DFT results

| formula | space group | method | remark | calculated E_gap [eV] |
|---|---|---|---|---|
| C4 Na1 O12 Zn3 | R32, No. 155 | HSE06 | - | 0.00 |
| Cs1 F6 Pu1 Sn1 | P1, No. 1 | HSE06 | - | 3.74 |
| Li3Cd2RhO6 | C2/m | HSE06 | - | 0.61 |
| Co2 Fe7 Sc3 | R3̄m, No. 166 | r²SCAN | - | 0.00 |
| Ca1 Cu2 F11 | I4/mcm, No. 140 | HSE06 | - | 2.46 |
| BaInGe2 | Pnma | r²SCAN | - | 0.00 |
| LiNiPaO4 | Imma | HSE06 | - | 4.60 |
| Br6 Fr2 Pu1 | Fm3̄m, No. 225 | HSE06 | - | 2.38 |
| O5 Pa1 Tl1 V1 | C2/c, No. 15 | HSE06 | - | 2.22 |
| Ga1 Se8 Ti2 V2 | Imm2, No. 44 | HSE06 | - | 0.93 |
| Ge2 Ir1 Ni1 Y1 | P4/nmm, No. 129 | HSE06 | - | 0.00 |
| Pt2RhIn | I-4m2 | HSE06 | - | 0.00 |
| Ce1 Cl6 Cs1 In2 | R3, No. 146 | HSE06 | - | 4.25 |
| F6 Hg1 Re1 | P1̄, No. 2 | HSE06 | - | 0.84 |
| Gd1 Si1 Te3 | R3̄, No. 148 | r²SCAN+rVV10 | - | 1.16 |
| La2 Sn1 Zn5 | Cmcm, No. 63 | r²SCAN | - | 0.00 |
| AgCo(SO4)2 | P-1 | r²SCAN+U | - | 0.84 |
| Br6 Ge1 Sc1 Tl1 | P312, No. 149 | r²SCAN+rVV10 | - | 2.72 |
| Cl2 F8 K1 Rb1 | I4̄, No. 82 | HSE06 | - | 5.36 |
| Ca6 N1 P2 | P2₁/c, No. 14 | HSE06 | - | 0.13 |
| Bi1 Ca1 Cu1 | P6₃/mmc, No. 194 | HSE06 | - | 0.10 |
| Br2 C1 Er1 Y1 | P3m1, No. 156 | r²SCAN+rVV10 | 4f levels left out | 1.10 |
| Cd2 O4 Rb2 Sr1 | C2/m, No. 12 | HSE06 | - | 2.67 |
| Br6 Np1 Sc1 | C2/m, No. 12 | HSE06 | - | 2.74 |